[r2SCAN meta-GGA] hexagonal ZrBaGe3O9 (P-6c2): G = 40 GPa, modulus of elasticity = 105 GPa
[r2SCAN+rVV10] cubic Tc2HfPa (Fm-3m): G = 51 GPa, modulus of elasticity = 141 GPa
[r2SCAN+rVV10] orthorhombic Cd3Hg2TeSe4 (Imm2): G = 14 GPa, modulus of elasticity = 37 GPa
[r2SCAN meta-GGA] trigonal Ag2CaSe2 (P-3m1): G = 24 GPa, modulus of elasticity = 63 GPa
[r2SCAN meta-GGA] monoclinic Ga5Pd13 (C2/m): G = 53 GPa, modulus of elasticity = 144 GPa
[r2SCAN+U] tetragonal FeSbO4 (iron(III) antimonate) (I4_1md): G = 103 GPa, modulus of elasticity = 265 GPa
[r2SCAN meta-GGA] orthorhombic ordered Hg0.25Zn0.75S (Pmn2_1): G = 29 GPa, modulus of elasticity = 76 GPa
[r2SCAN meta-GGA] orthorhombic PbCaSr (Pnma): G = 20 GPa, modulus of elasticity = 50 GPa
[r2SCAN+D4] tetradymite-type Sb2Te2Se: G = 18 GPa, modulus of elasticity = 45 GPa
[r2SCAN+rVV10] triclinic MgCl6 (P-1): G = 7 GPa, modulus of elasticity = 18 GPa
[r2SCAN+rVV10] hexagonal Sn3Y10Sb3 (P-62m): G = 46 GPa, modulus of elasticity = 114 GPa
[r2SCAN+rVV10] rhombohedral ordered Hf0.75Zr2.25O (R32): G = 72 GPa, modulus of elasticity = 187 GPa
[r2SCAN meta-GGA] rhombohedral AuPt (R-3m): G = 47 GPa, modulus of elasticity = 131 GPa
[r2SCAN+rVV10] monoclinic CdCa2As2 (Cm): G = 34 GPa, modulus of elasticity = 85 GPa
[DFT (PBEsol)] η-carbide-type Pd2Zr4O: G = 38 GPa, modulus of elasticity = 107 GPa
[r2SCAN meta-GGA] tetragonal FeLaSi (P4/nmm): G = 31 GPa, modulus of elasticity = 79 GPa
[r2SCAN+rVV10] tetragonal Zr2Sb (I4/mmm): G = 37 GPa, modulus of elasticity = 100 GPa
[r2SCAN meta-GGA] orthorhombic Ni5YB2 (Immm): G = 93 GPa, modulus of elasticity = 241 GPa
[r2SCAN meta-GGA] monoclinic Hg2MgTe3 (Cc): G = 14 GPa, modulus of elasticity = 37 GPa
[r2SCAN meta-GGA] HfRuGa (P-62m): G = 106 GPa, modulus of elasticity = 268 GPa
[r2SCAN meta-GGA] orthorhombic ordered MgTe0.25Se0.75 (Pmn2_1): G = 16 GPa, modulus of elasticity = 43 GPa
[r2SCAN meta-GGA] monoclinic Ru47Co16Ge (Cm): G = 152 GPa, modulus of elasticity = 388 GPa
[r2SCAN+rVV10] cubic RhBiS (P2_13): G = 69 GPa, modulus of elasticity = 175 GPa
[r2SCAN meta-GGA] tetragonal ZrCu4S4 (I-42m): G = 36 GPa, modulus of elasticity = 93 GPa